At the rev-vdW-DF2 level, 3-atom Sn cluster on the clean buckled-dimer Ge(100)-p(2×2) surface (lowest form found, unreacted with the surface) (remark: the same calculation in r2SCAN+rVV10 missed its lab check; the program warned about an electronic state; the flat form isn't level) shows an E_bind per atom, free-atom reference (positive = stable) of 3.41 eV.
According to PBEsol, Nb5 cluster adsorbed on clean RuAl(110) (lowest form found, unreacted with the surface) (remark: the same calculation in r2SCAN+rVV10 missed its lab check; the program warned about an electronic state) has an E_bind per atom, free-atom reference (positive = stable) of 7.25 eV.
According to rev-vdW-DF2, Mn_4/SiO2(101) (α-cristobalite, 2.4 OSiMe3 nm⁻², 2.4 OH nm⁻²) (lowest form found, unreacted with the surface) (remark: the same calculation in r2SCAN+rVV10 missed its lab check; may include a change of the surface itself; an atom lies within the surface; rests on an intact structure that is metastable against reacting with the surface; a cluster changed between flat and heaped in this method; the flat form may be barely stable, or a saddle; its magnetic state differs between methods; the flat form isn't level) has an E_bind per atom, free-atom reference (positive = stable) of 1.20 eV and a fragmentation energy, N → 2 + 2 atoms, both fragments adsorbed of 2.40 eV.
At the HSE06+D3(BJ)//r²SCAN+rVV10 level, a 2-atom Sb cluster on 4H-SiC(0001), with one H on each top Si atom (lowest form found, unreacted with the surface) (remark: the same calculation in r2SCAN+rVV10 missed its lab check) shows an E_bind per atom, free-atom reference (positive = stable) of 1.61 eV.
According to PBEsol, the Nb_3 cluster on Ru(0001) with a 1/4 ML (2×2) O overlayer in hcp hollow sites (lowest form found, including any reaction with the surface) (remark: the same calculation in r2SCAN+rVV10 missed its lab check; it reacts with the surface, and a lower structure may well be missing; a larger cell may hold a lower, longer shape; the program warned about an electronic state) has an E_bind per atom, free-atom reference (positive = stable) of 9.03 eV.
At the HSE06+D3(BJ)//r²SCAN+rVV10 level, the m-HfO2(-111)-supported Nb_6 cluster (bare support) (lowest form found, unreacted with the surface) (remark: the same calculation in r2SCAN+rVV10 missed its lab check) shows an E_bind per atom, free-atom reference (positive = stable) of 4.93 eV and a fragmentation energy, N → 4 + 2 atoms, both fragments adsorbed of 2.77 eV.
According to rev-vdW-DF2, a 2-atom Nb cluster adsorbed on Si(111) whose top Si atoms each carry one CH3 (lowest form found, unreacted with the surface) (remark: the same calculation in r2SCAN+rVV10 missed its lab check; rests on an intact structure that is metastable against reacting with the surface; the program warned about an electronic state) has an E_bind per atom, free-atom reference (positive = stable) of 2.78 eV.
At the rev-vdW-DF2 level, a 6-atom Nb cluster on bare β-Si3N4(0001) (lowest form found, unreacted with the surface) (remark: the same calculation in r2SCAN+rVV10 missed its lab check; an atom lies within the surface; the program warned about an electronic state; the surface is metastable, as it has a lower form) shows an E_bind per atom, free-atom reference (positive = stable) of 6.93 eV.